Simulation summary

When Cu2AlS2Cl (I-4m2) is calculated with r2SCAN+rVV10, the shear modulus is 26 GPa and the Young's modulus is 70 GPa.

When Ti2InC (P63/mmc) is calculated with r2SCAN, the shear modulus is 106.1 GPa and the Young's modulus is 253 GPa.

When NaTl-type lithium aluminide is calculated with r2SCAN, the shear modulus is 41 GPa and the Young's modulus is 97 GPa.

When YB3O6 (P1) is calculated with r2SCAN, the shear modulus is 96 GPa and the Young's modulus is 235 GPa.

We ran r2SCAN on EuRhPd (P4122) and found that its shear modulus is 50 GPa and its Young's modulus is 131 GPa.

We ran r2SCAN on IrBi2 (Pnnm) and found that its shear modulus is 39 GPa and its Young's modulus is 105 GPa.

We ran PBE on Ca2EuMg2 (P42/mnm) and found that its shear modulus is 12 GPa and its Young's modulus is 31 GPa.

When Sc2TiMnC4 (Immm) is calculated with PBE, the shear modulus is 121.9 GPa and the Young's modulus is 299 GPa.